Computed values

crystal  system  functional  remark  result
the reaction Al(iPr-amd)I2* → Al(iPr-amd)I* + I* on Al/Cu-terminated η2-CuAl(001) (axes b < c < a)  iPr-amd: N,N'-diisopropylacetamidinate  rev-vdW-DF2  this method puts whole depositions too far uphill  reaction energy at infinite separation of the adsorbed species -0.48 eV
Si(100)-(2×1):Cl with one Cl on each dimer atom  etch step (*Ge)2(*GeCl)SiCl + Cl(g) → (*Ge)(*GeCl)SiCl2 + *Ge• (Cl• breaking the Si-Ge back bond, from the Si side; Ge in place of three of the site's Si neighbours), surface area of 1.18 nm² per cell  HSE06-D3(BJ)//r²SCAN+rVV10  not checked against measurements; its electronic state is in doubt; without the halogen atom's spin-orbit coupling  reaction energy referenced to the separated reactants -1.50 eV
Si2H6* + Br* → SiH3SiH2* + HBr* step on Si-terminated NbSi2(10-12) bearing a Br precoverage of 6.5 atoms per nm²  in-plane cell area 1.53 nm²  optB88-vdW//rev-vdW-DF2  not checked against measurements; the surface itself rearranges; an adsorbed state may be short-lived; the layer rearranges into a higher form than its reference, and a lower one may exist  reaction energy at infinite separation of the adsorbed species 0.49 eV
the reaction CH3CH2I* → C2H5* + I* on Ru(0001) precovered with 1.3 hfac per nm²  1.59 nm² cell, hfac: hexafluoroacetylacetonate  r²SCAN+rVV10//rev-vdW-DF2  not checked against measurements  reaction energy at infinite separation of the adsorbed species -1.73 eV
the reaction cyclo[C(CH3)CH2CH2CH2CH]* → cyclo[C(CH3)CH2CH2CHCH]* + H* on Al-terminated D023-ZrAl3(110)  -  optB88-vdW//rev-vdW-DF2  not checked against measurements  reaction energy at infinite separation of the adsorbed species 0.12 eV
reaction RhO(MeCp)* → RhO* + (MeCp)* on Rh(100)  -  r²SCAN+rVV10//rev-vdW-DF2  this method puts whole depositions too far uphill; a bond is so stretched that an adsorbate may be little more than its pieces  reaction energy at infinite separation of the adsorbed species -0.34 eV
elementary step TiI2* + H* → TiI* + HI* on Si/Ti-terminated Ti5Si3(0001)  -  RPBE//rev-vdW-DF2  this method puts whole depositions too far uphill; the program warned about an electronic state  reaction energy at infinite separation of the adsorbed species 2.87 eV
reaction Sc(Me-amd)2* → Sc(CH3NC(CH3)NCH2)(Me-amd)* + H* on Sc/Si-terminated ScSi(010) (axes c < a < b)  Me-amd: N,N'-dimethylacetamidinate  r²SCAN+rVV10//rev-vdW-DF2  this method puts whole depositions too far uphill  reaction energy at infinite separation of the adsorbed species 0.01 eV